Simulation summary

PBEsol+D3(BJ)-ATM run on CsTaF6 [Fm-3m] finished: K_0 = 13 GPa